Calculated properties

| crystal | symmetry | system | functional | remark | result |
|---|---|---|---|---|---|
| gaseous GeMe(OH)3 | - | - | PBE0-D3(BJ) | - | Ge-C distance (centre to ligand) 1.913 Å; Ge-O distance (centre to ligand) 1.769 Å; intrinsic atomic orbital charge on the central Ge 1.55 e; Bader charge on the central Ge 2.26 e |
| gaseous FeMe | - | name: methyliron | binary-encounter-Bethe (BEB) theory on Hartree-Fock orbitals with an ωB97M-V threshold | not checked against measurements; Hartree-Fock's electronic state may differ from DFT's | peak total electron-impact ionization cross section 6.89 Å²; electron energy at the peak of the ionization cross section 65 eV |
| C54 TiSi2(001) / 4 atomic planes of bcc W(110) / C54 TiSi2(001) junction | - | bottom → top, 4:11:4 in-plane cells, strain ε_max = 2.2%, twist between close-packed rows θ_12 = 13° and θ_23 = 13°, a < b < c | RPBE | the same calculation in r2SCAN missed its lab check; an idealized interface | work of adhesion (between the W and the upper TiSi2) 3.70 J/m² |
| F-terminated Si(100)-(2×1) (one F per dimer atom) | - | C atom (bonded to H, N and C; one of 2 alike) of intact adsorbed pyridine, adsorbate coverage of 0.85 per nm² | PBEsol ΔSCF on r²SCAN+rVV10 geometries | at best metastable, as a reacted form is lower; less sure, as electrons probably drifted into a level that the hole pulls down | core-level C 1s binding energy (from the vacuum level of the adsorbate-free surface, calibrated to one measured line) 292.02 eV |
| rearranged bare β-Ga₂O₃(010) after HF adsorption to a coverage of 2.9 nm⁻² | - | in-plane supercell area: 1.37 nm2 | r²SCAN+rVV10 | a rebuilt layer, which a real surface needn't reach; from a provisional projection | mean ICOHP of the intact back bonds to O before the modification (surface Ga bonded to 1 F of the added atoms) -5.10 eV; mean ICOHP of the intact back bonds to O after the modification (surface Ga bonded to 1 F of the added atoms) -4.80 eV |
| bixbyite In₂O₃ | Ia3̄ | oxygen divacancy, net magnetization 1 μB (q = +3), 0 μB (q = +2), metastable geometry for q = +3 | DD-r²SCAN | one charge is never the lowest (negative U); the pair isn't bound at some charges; the host also self-traps holes; such values missed their lab check | emission width at 0 K (hole capture at charge +2) 0.39 eV |
| reaction Al(C2H5)* + H* → Al* + C2H6* on Al-terminated θ-CuAl2(001) | - | - | harmonic transition-state theory on optB88-vdW//rev-vdW-DF2 | the same calculation in rev-vdW-DF2 missed its lab check on barriers | log10 of the backward rate constant in s⁻¹ (300 °C, per site at unit coverages) -3.3 |
| zinc blende InAs | F4̄3m | In-site Au | HSE06 | spin-orbit coupling matters here, and is left out; may be too deep; less sure for a partly filled d or f shell; a charge may not be stable; this method missed its lab check | transition level above valence band (0/-1) 0.38 eV; transition level below conduction band (0/-1) 0.05 eV |
| Cu3Sn | P63/mmc | - | r²SCAN | not checked against measurements | share of the projected density of states at the Fermi level (Cu s orbitals) 13 %; share of the projected density of states at the Fermi level (Cu p orbitals) 11 %; share of the projected density of states at the Fermi level (Cu d orbitals) 29 %; share of the projected density of states at the Fermi level (Sn s orbitals) 5 %; share of the projected density of states at the Fermi level (Sn p orbitals) 41 % |
| an isolated pair of neutral Se and Cs atoms | - | lowest electronic state found, relative to the separate atoms | scalar-relativistic LDA | not checked against measurements | interaction energy (1.3 Å apart) 71.06 eV; interaction energy (1.4 Å apart) 48.06 eV; interaction energy (1.5 Å apart) 32.25 eV; interaction energy (1.6 Å apart) 21.44 eV; interaction energy (1.8 Å apart) 8.899 eV; interaction energy (2 Å apart) 2.617 eV |
| BO on W(110) | - | - | optB88-vdW//rev-vdW-DF2 | the same calculation in rev-vdW-DF2 missed its lab check | formation energy (against BH3(g), H2O(g) and H2(g)) -2.58 eV |
| reaction MoCp2Cl2* + Zn* → MoCp2Cl* + ZnCl* on Mo(110) | - | - | r²SCAN+rVV10//rev-vdW-DF2 | this method puts whole depositions too far uphill | reaction energy (each species adsorbed separately) -2.82 eV |